DFT results

With PBE, we obtain for Co1 Cu1 Se2 (space group P3m1) (remark: not the ground state) a cell volume per atom of 20 Å³ per atom.